Formula & Space group & System & measured & Method & Result \\
\hline
CaF2 & Fm-3m & - & a = 5.46 Å (fluorite, 298 K), density 3.2 g/cm³ (fluorite, colorless) & PBE & lattice parameter a 5.516 Å; D_calc 3.090 g cm⁻³; mean nearest-neighbour distance 2.388 Å; minimum first-shell coordination distance d_min of F 2.388 Å; distance from fluorine to the furthest atom in its first coordination sphere 2.388 Å \\
AsB3O6 & C2 & +1% [001] uniaxial strain & - & LDA & average electron effective mass 1.26 m0 \\
In5Zn & R32 & - & - & optB88-vdW & frequency of the lowest Γ-point optical mode (negative values denote imaginary frequencies) -32.73 cm-1 \\
TiS & P63/mmc & - & - & PBEsol & density of states N(E) averaged over approximately E_F ± 0.2 eV 0.606 states/eV per atom; mean magnitude of the group velocity on the Fermi surface 2.705 10⁵ m/s \\